DFT results

r2SCAN+rVV10 run on Immm V3B4(001) on I4/m Ga2Te5(121) (remark: this method failed a lab check: work of separation) finished: interface separation energy = 2.72 J m-2
r2SCAN meta-GGA run on crystalline TiZrC2/amorphous Al2O3 gate stack, with 7 interfacial O atoms per nm² (remark: a learned potential made the glass) finished: separated-electrode WF = 4.716 eV
HSE06 hybrid DFT run on P-4m2 InGaAs2(100) [zincblende (110)] on I-42d ZnSnAs2(110) (remark: not checked against measurements) finished: valence band lineup (InGaAs2 measured from ZnSnAs2) = -0.01 eV, conduction band lineup (InGaAs2 measured from ZnSnAs2) = -0.08 eV
r2SCAN+rVV10 with HSE06 band edges run on Ge(110) covered by InGaP2(112) [zincblende (110)], coincidence cell 2 (remark: not checked against measurements) finished: valence band lineup (InGaP2 measured from Ge) = -0.94 eV, conduction band lineup (InGaP2 measured from Ge) = 0.17 eV
r2SCAN+rVV10 run on InSe(0001) (P63/mmc)/cubic C(110) stack finished: shortest film–substrate distance = 3.15 Å
r2SCAN+rVV10 with HSE06 band edges run on BaAl2O4(0001) covered by rhombohedral InSe(0001) finished: valence band lineup (InSe measured from BaAl2O4) = 1.11 eV, conduction band lineup (InSe measured from BaAl2O4) = -3.40 eV
r2SCAN+rVV10 run on ZrSi2(001)/SrNb6O16(010) stack finished: shortest film–substrate distance = 1.67 Å, interface dipole (ID) = -0.83 eV
r2SCAN with HSE06 band edges run on interface between HfGa2 and Ge(100) (remark: this method failed its lab check) finished: n-type SBH = 0.32 eV, p-type SBH = 0.33 eV
r2SCAN with HSE06 band edges run on Mo on 4H-SiC(0001) (remark: this method failed its lab check) finished: n-type SBH = 0.99 eV, p-type SBH = 2.14 eV; vs observed: Mo on SiC (4H): Schottky barrier for electrons = 1.11 eV ((0001) face, n-type, as-deposited contact, I-V); Mo on SiC (6H): Schottky barrier for holes = 1.6 eV (300 K, p-type, I-V)
r2SCAN+rVV10 with HSE06 band edges run on P63mc ZnO(11-20) on R-3m Ba3As2O8(0001) finished: valence band lineup (ZnO measured from Ba3As2O8) = 1.04 eV, conduction band lineup (ZnO measured from Ba3As2O8) = -2.71 eV
r2SCAN meta-GGA run on interface between CaAu5 and 3C-SiC(110) finished: interfacial energy = 1.90 J m-2
r2SCAN with HSE06 band edges run on interface between ZrGe2 and CdS(000-1) (remark: this method failed a lab check: a barrier's change between two contacts on one III–V crystal; this method failed a lab check: a barrier's change between two nitrides or other such compounds on Si or Ge) finished: n-type SBH = 0.34 eV, p-type SBH = 1.82 eV
r2SCAN+rVV10 run on Au(001)/rutile-type MgF2(100) interface (remark: this method failed a lab check: a work of adhesion's change between two substrates) finished: work of interfacial separation per unit area = 0.32 J m-2, work of adhesion Wad (at most 2γ_metal) = 0.32 J m-2, θc = 141 deg
r2SCAN meta-GGA run on crystalline Ag3Ti/amorphous HfSiO4 gate stack, with 2 interfacial O atoms per nm² (remark: a learned potential made the glass) finished: separated-electrode WF = 4.392 eV, work per unit area to separate the interface without relaxation = 1.835 J m-2
r2SCAN+rVV10 with HSE06 band edges run on TiAl3(112)/GaPO4(10-10) interface (remark: this method failed a lab check: a barrier's change between two metals on one substrate) finished: n-type SBH = 0.59 eV, p-type SBH = 6.13 eV
r2SCAN meta-GGA run on GaN channel with an amorphous Ca0.6Ta0.4O1.6 dielectric (remark: a learned potential made the glass) finished: insulator mass density ρ = 5.170 g/cm³, high-frequency dielectric constant of the insulator = 3.352